r2SCAN+rVV10 predicts that the band of the antisymmetric C-H stretch of CH3 bonded to Si (6 modes per cell) at the reacting site before the step O-SiMe3* + ZrCl4 → O-ZrCl3* + SiMe3Cl (earlier: SiMe3(NMe2) binds at O-H and loses NMe2 as HNMe2) on hydroxylated α-cristobalite SiO2(101) (single silanols, 4.9 OH/nm²) (A_cell = 1.6 nm²) (remark: not checked against measurements) has an infrared intensity per cell for polarization perpendicular to the surface of 17 km/mol.
rev-vdW-DF2 predicts that the band of the C-H stretch of CH2 bonded to C and N (the higher in wavenumber of 2 such; 3 modes per cell) at the reacting site after the step Si-H* + Hf(NEtMe)4 → Si-Hf(NEtMe)3* + HNEtMe on H-terminated Si(111) (one H per surface Si atom) (A_cell = 1.2 nm²) (remark: not checked against measurements; the product may have lower forms) has an infrared intensity per cell for polarization perpendicular to the surface of 3.6 km/mol.
DFT-PBEsol gives the band of the symmetric C-H stretch of CH2 bonded to C and O (3 modes per cell) at the reacting site after the step O-H* + Si(OEt)4 → O-Si(OEt)3* + EtOH on OH-terminated amorphous InGaZnO4 (6.9 OH nm⁻²) (A_cell = 1.2 nm²) (remark: not checked against measurements; one small patch, and a learned potential made the glass; the product may have lower forms; rough, from few k-points) a per-cell infrared absorption intensity summed over x and y in the surface plane of 71 km/mol.
DFT-PBEsol gives the band of the C-O stretch of CO bonded to Ru (the lower in wavenumber of 2 such; one mode per cell) at the reacting site after the step Ru(dmbd)(CO)3 → Ru(dmbd)(CO)2* + CO (dmbd = 2,3-dimethylbutadiene) on OH-terminated α-Al2O3(0001) with 15.3 bridging OH nm⁻² (A_cell = 1.4 nm²) (remark: not checked against measurements; the product may have lower forms) an infrared intensity per cell for polarization perpendicular to the surface of 0.0 km/mol.
DFT-PBEsol gives the band of the antisymmetric Si-C stretch of CH3 bonded to Si (mixed with the rock of CH3 bonded to Si; 2 modes per cell) at the reacting site after the step O-H* + SiMe3(NMe2) → O-SiMe3* + HNMe2 on hydroxyl-terminated monoclinic HfO2(-111) with 2.3 terminal and 2.3 bridged OH per nm² (A_cell = 1.3 nm²) (remark: not checked against measurements; the product may have lower forms; rough, from few k-points) a per-cell infrared absorption intensity summed over x and y in the surface plane of 11 km/mol.
r2SCAN+rVV10 predicts that the band of the less bonded N-H stretch of hydrogen-bonded NH2 bonded to Hf and Si (one mode per cell) at the reacting site after the step N-H* + HfCl4 → N-HfCl3* + HCl on β-Si3N4(0001) with 6.0 NH2/nm² and 6.0 NH/nm² (A_cell = 1.5 nm²) (remark: not checked against measurements; the product may have lower forms) has an infrared intensity per cell for polarization perpendicular to the surface of 0.8 km/mol.